Computed values

Compound; Symmetry; Case; Theory; Result
Al3Pd2Y; P6/mmm; -; DFT-r2SCAN; "single-crystal elastic constant C33 257.9 GPa; single-crystal elastic constant C44 72.57 GPa; ν (Hill average) 0.259; isotropic aggregate V_P 6.012 km/s; aggregate shear-wave velocity V_S 3.427 km/s; Debye temperature Θ_D from the average sound velocity 437.4 K"
Mg5Ru4In; P4/mmm; -; DFT-r2SCAN; "single-crystal elastic constant C33 115.7 GPa; single-crystal elastic constant C44 62.58 GPa; ν (Hill average) 0.296"
Cs4CuKO2Te; P4/mmm; at the lattice parameters of Cs4KCuO2Se; DFT-PBEsol; "single-crystal elastic constant C33 54.41 GPa; single-crystal elastic constant C44 4.27 GPa; ν (Hill average) 0.356; isotropic aggregate V_P 2.850 km/s; aggregate shear-wave velocity V_S 1.346 km/s; Debye temperature Θ_D from the average sound velocity 140.0 K"
AlBi2Se4; R-3m; at the lattice parameters of InBi2Se4; r2SCAN+rVV10; "single-crystal elastic constant C33 22.47 GPa; single-crystal elastic constant C44 12.37 GPa; ν (Hill average) 0.249"
Cd3Zn5S6Te2; P3m1; -; DFT-PBEsol; "single-crystal elastic constant C33 114.2 GPa; single-crystal elastic constant C44 19.14 GPa; ν (Hill average) 0.333; isotropic aggregate V_P 4.338 km/s; aggregate shear-wave velocity V_S 2.171 km/s; Debye temperature Θ_D from the average sound velocity 253.7 K"
As2Ga2NbTi; P4mm; -; DFT-PBEsol; "single-crystal elastic constant C33 221.7 GPa; single-crystal elastic constant C44 46.23 GPa; ν (Hill average) 0.283; isotropic aggregate V_P 5.498 km/s; aggregate shear-wave velocity V_S 3.024 km/s; Debye temperature Θ_D from the average sound velocity 394.2 K"
Cl2I2K2Mg; I4/mmm; at 1.5 GPa; DFT-HSE06; "single-crystal elastic constant C33 42.19 GPa; single-crystal elastic constant C44 6.58 GPa; ν (Hill average) 0.305; isotropic aggregate V_P 3.522 km/s; aggregate shear-wave velocity V_S 1.866 km/s; Debye temperature Θ_D from the average sound velocity 198.9 K"
AsBHfTi; P63mc; -; DFT-PBEsol; "single-crystal elastic constant C33 279.1 GPa; single-crystal elastic constant C44 142.7 GPa; ν (Hill average) 0.257; isotropic aggregate V_P 5.655 km/s; aggregate shear-wave velocity V_S 3.236 km/s; Debye temperature Θ_D from the average sound velocity 433.1 K"
Ca2S3Y; P-3m1; -; DFT-PBEsol; "single-crystal elastic constant C33 122.9 GPa; single-crystal elastic constant C44 62.67 GPa; ν (Hill average) 0.228; isotropic aggregate V_P 6.378 km/s; aggregate shear-wave velocity V_S 3.787 km/s; Debye temperature Θ_D from the average sound velocity 449.4 K"
Ni6Ta7; R-3m; -; DFT-PBEsol; "single-crystal elastic constant C33 410.3 GPa; single-crystal elastic constant C44 85.20 GPa; ν (Hill average) 0.303; isotropic aggregate V_P 5.063 km/s; aggregate shear-wave velocity V_S 2.693 km/s; Debye temperature Θ_D from the average sound velocity 371.2 K"
Ca3Cu2Hg2P4; P-3m1; -; DFT-r2SCAN; "single-crystal elastic constant C33 90.60 GPa; single-crystal elastic constant C44 21.47 GPa; ν (Hill average) 0.277; isotropic aggregate V_P 4.450 km/s; aggregate shear-wave velocity V_S 2.470 km/s; Debye temperature Θ_D from the average sound velocity 300.2 K"
AgIn4Ni2; R-3m; -; DFT-r2SCAN; "single-crystal elastic constant C33 120.4 GPa; single-crystal elastic constant C44 35.76 GPa; ν (Hill average) 0.347; isotropic aggregate V_P 3.798 km/s; aggregate shear-wave velocity V_S 1.838 km/s; Debye temperature Θ_D from the average sound velocity 226.9 K"
LaNiGa5; P4/mmm; -; DFT-r2SCAN; "single-crystal elastic constant C33 159.6 GPa; single-crystal elastic constant C44 36.67 GPa; ν (Hill average) 0.251; isotropic aggregate V_P 4.566 km/s; aggregate shear-wave velocity V_S 2.634 km/s; Debye temperature Θ_D from the average sound velocity 327.9 K"
InPd6Te; P4/mmm; -; DFT-HSE06; "single-crystal elastic constant C33 194.6 GPa; single-crystal elastic constant C44 51.37 GPa; ν (Hill average) 0.368; isotropic aggregate V_P 4.327 km/s; aggregate shear-wave velocity V_S 1.978 km/s; Debye temperature Θ_D from the average sound velocity 262.2 K"
AlOZr2; P63/mmc; -; DFT-PBEsol; "single-crystal elastic constant C33 235.0 GPa; single-crystal elastic constant C44 100.2 GPa; ν (Hill average) 0.276; isotropic aggregate V_P 6.532 km/s; aggregate shear-wave velocity V_S 3.635 km/s; Debye temperature Θ_D from the average sound velocity 481.1 K"
Ga2MgPd5; I4/mmm; -; DFT-PBEsol; "single-crystal elastic constant C33 186.0 GPa; single-crystal elastic constant C44 80.50 GPa; ν (Hill average) 0.344; isotropic aggregate V_P 4.786 km/s; aggregate shear-wave velocity V_S 2.335 km/s; Debye temperature Θ_D from the average sound velocity 319.6 K"
In2La2OY2; I4/mmm; -; DFT-PBEsol; "single-crystal elastic constant C33 103.6 GPa; single-crystal elastic constant C44 19.34 GPa; ν (Hill average) 0.287; isotropic aggregate V_P 4.137 km/s; aggregate shear-wave velocity V_S 2.261 km/s; Debye temperature Θ_D from the average sound velocity 252.3 K"
C3Hf3N2V2; I4/mmm; -; DFT-PBEsol; "single-crystal elastic constant C33 520.3 GPa; single-crystal elastic constant C44 150.0 GPa; ν (Hill average) 0.222; isotropic aggregate V_P 6.866 km/s; aggregate shear-wave velocity V_S 4.103 km/s; Debye temperature Θ_D from the average sound velocity 613.5 K"
Al3Lu9O2S; P-3m1; -; DFT-PBEsol; "single-crystal elastic constant C33 134.0 GPa; single-crystal elastic constant C44 53.07 GPa; ν (Hill average) 0.290; isotropic aggregate V_P 3.983 km/s; aggregate shear-wave velocity V_S 2.165 km/s; Debye temperature Θ_D from the average sound velocity 263.6 K"
Sn2ZrO4; P42/mbc; -; DFT-HSE06; "single-crystal elastic constant C33 178.9 GPa; single-crystal elastic constant C44 25.43 GPa; ν (Hill average) 0.344"
BiCa2LaO6; R-3; -; DFT-PBEsol; "single-crystal elastic constant C33 151.9 GPa; single-crystal elastic constant C44 55.56 GPa; ν (Hill average) 0.286; isotropic aggregate V_P 5.713 km/s; aggregate shear-wave velocity V_S 3.128 km/s; Debye temperature Θ_D from the average sound velocity 418.4 K"
hexagonal LiO; P63/mmc; P63/mmc before relaxation; DFT-PBEsol; "single-crystal elastic constant C33 181.4 GPa; single-crystal elastic constant C44 39.04 GPa; ν (Hill average) 0.222; isotropic aggregate V_P 7.944 km/s; aggregate shear-wave velocity V_S 4.750 km/s; Debye temperature Θ_D from the average sound velocity 782.8 K"
AuGaS2; P42/m; -; DFT-PBEsol; "single-crystal elastic constant C33 59.95 GPa; single-crystal elastic constant C44 4.60 GPa; ν (Hill average) 0.226; isotropic aggregate V_P 1.761 km/s; aggregate shear-wave velocity V_S 1.048 km/s; Debye temperature Θ_D from the average sound velocity 114.1 K"
IrCoNi2Al4; I4mm; -; DFT-PBEsol; "single-crystal elastic constant C33 213.0 GPa; single-crystal elastic constant C44 132.2 GPa; ν (Hill average) 0.347; isotropic aggregate V_P 5.864 km/s; aggregate shear-wave velocity V_S 2.838 km/s; Debye temperature Θ_D from the average sound velocity 413.4 K"
Co4Ga3Mo; P4/mmm; -; DFT-r2SCAN; "single-crystal elastic constant C33 275.6 GPa; single-crystal elastic constant C44 147.1 GPa; ν (Hill average) 0.300; isotropic aggregate V_P 6.137 km/s; aggregate shear-wave velocity V_S 3.279 km/s; Debye temperature Θ_D from the average sound velocity 479.3 K"
BrF6K; R-3m; -; DFT (LDA); "single-crystal elastic constant C33 64.89 GPa; single-crystal elastic constant C44 10.17 GPa; ν (Hill average) 0.313; isotropic aggregate V_P 3.816 km/s; aggregate shear-wave velocity V_S 1.991 km/s; Debye temperature Θ_D from the average sound velocity 278.0 K"
GaInPSb; P3m1; -; DFT-r2SCAN; "single-crystal elastic constant C33 134.2 GPa; single-crystal elastic constant C44 26.35 GPa; ν (Hill average) 0.262; H_V (empirical estimate) 5.165 GPa; isotropic aggregate V_P 4.543 km/s; aggregate shear-wave velocity V_S 2.580 km/s"
HfIn5Rh; P4/mmm; -; DFT-HSE06; "single-crystal elastic constant C33 152.2 GPa; single-crystal elastic constant C44 31.76 GPa; ν (Hill average) 0.325; isotropic aggregate V_P 3.906 km/s; aggregate shear-wave velocity V_S 1.989 km/s; Debye temperature Θ_D from the average sound velocity 238.6 K"
GaPd6Te; P4/mmm; -; DFT-r2SCAN; "single-crystal elastic constant C33 199.9 GPa; single-crystal elastic constant C44 51.30 GPa; ν (Hill average) 0.377; isotropic aggregate V_P 4.417 km/s; aggregate shear-wave velocity V_S 1.964 km/s; Debye temperature Θ_D from the average sound velocity 263.7 K"
TiInBr6; R-3; -; DFT-PBEsol; "single-crystal elastic constant C33 51.18 GPa; single-crystal elastic constant C44 20.87 GPa; ν (Hill average) 0.220; isotropic aggregate V_P 3.063 km/s; aggregate shear-wave velocity V_S 1.836 km/s; Debye temperature Θ_D from the average sound velocity 200.0 K"
Ni2CoAl3; P4/mmm; -; DFT-PBEsol; "single-crystal elastic constant C33 227.6 GPa; single-crystal elastic constant C44 136.2 GPa; ν (Hill average) 0.288; isotropic aggregate V_P 6.951 km/s; aggregate shear-wave velocity V_S 3.793 km/s; Debye temperature Θ_D from the average sound velocity 556.7 K"
Hf2TaZrS8; P3m1; -; rVV10; "single-crystal elastic constant C33 45.99 GPa; single-crystal elastic constant C44 11.16 GPa; ν (Hill average) 0.238"